{"compound": "O8 Pd1 S2", "space_group": "#12", "system": "at a temperature of 300 K", "method": "r2SCAN+rVV10", "heat-carrier mean free path (median) [nm]": 16, "median phonon group velocity (heat-carrying modes) [km/s]": 2.7, "median lifetime of heat-carrying phonons [ps]": 4.7}
{"compound": "Hf2IrAl3", "space_group": "P63/mmc", "system": "193Ir Mössbauer spectrum", "method": "DFT-r2SCAN", "quadrupole splitting ΔEQ of Ir [mm/s]": 1.13, "EFG tensor eigenvalue Vzz for Ir [×10²¹ V/m²]": 7.32, "Ir-site field-gradient asymmetry parameter": 0.00}
{"compound": "Hf2ZrFe3", "space_group": "P4/mmm", "method": "r2SCAN + SOC", "Hf orbital moment for magnetization along the c axis [μB]": -0.006}
{"compound": "Fe2 Mn3", "space_group": "#166", "method": "r2SCAN + SOC", "Fe orbital moment for magnetization along the c axis [μB]": 0.052, "m_orb(Fe) for M ∥ a [μB]": 0.045}